DFT results

Calculations on YSe (P6₃mc, hexagonal) with BLYP (remark: doubtful: it relaxed to a cell whose proportions differ from the given one's by over 8%) yield a density of states within about 0.2 eV of the Fermi level of 1.624 states/eV per atom, a mean Fermi velocity of 1.845 10⁵ m/s, a shear modulus (Hill average) of 3.81 GPa, a Young's modulus (Hill average) of 11.11 GPa, an energy relative to the rocksalt structure of 352.5 meV/atom and a Poisson's ratio (Hill average) of 0.456.
Calculations on BaPt₃Si (P4/nmm, tetragonal) with PBEsol yield a density of states within about 0.2 eV of the Fermi level of 0.256 states/eV per atom, a shear modulus (Hill average) of 54.76 GPa, a Young's modulus (Hill average) of 144.8 GPa, an elastic constant C11 of 197.5 GPa, an elastic constant C12 of 74.34 GPa and an elastic constant C13 of 119.1 GPa.
Calculations on Sc₆BC (P2/m, monoclinic) (under biaxial strain of +0.8% in the (001) plane) with PBEsol yield a density of states within about 0.2 eV of the Fermi level of 1.196 states/eV per atom, an energy relative to the unstrained cell of 1.054 meV/atom and a mean in-plane stress, positive in tension of 1.257 GPa.
Calculations on CrRu₂Pt₆ (C2/m, monoclinic) (using the CrRu₂Rh₆ cell parameters) with HSE06 yield a density of states within about 0.2 eV of the Fermi level of 0.749 states/eV per atom.
With PBEsol, we obtain for AgPd₂Zn (P4/mmm, tetragonal) (initial symmetry P4/mmm) a density of states within about 0.2 eV of the Fermi level of 0.246 states/eV per atom, an energy relative to the Fm-3m structure of -51.90 meV/atom, a Poisson's ratio (Hill average) of 0.356, a longitudinal speed of sound in a polycrystal of 4.550 km/s, a transverse speed of sound in a polycrystal of 2.151 km/s and an elastic Debye temperature of 294.7 K.
Calculations on La4InSnGe4 (P4/m) with optPBE-vdW (remark: doubtful) yield a density of states within about 0.2 eV of the Fermi level of 0.495 states/eV per atom.
With MS0, we obtain for Zr₃IrCoNiAl₃ (P6̄, hexagonal) a density of states within about 0.2 eV of the Fermi level of 0.496 states/eV per atom.
Experiment gives unstrained FePd3 (Pm-3m) an ordered moment of 2.86 μB (for Fe, ordered alloy, neutron diffraction). With HISS, we obtain for L12 FePd₃ (Pm3̄m, cubic) (-2.4% [110] uniaxial strain, lateral dimensions fixed) (remark: doubtful: the run may have ended in a false, metastable or unconverged electronic or spin state) a density of states within about 0.2 eV of the Fermi level of 0.299 states/eV per atom, a spin polarisation near the Fermi level of -53.64 %, a largest spin moment on one atom of 3.913 μB and an energy relative to the unstrained cell of 7.724 meV/atom.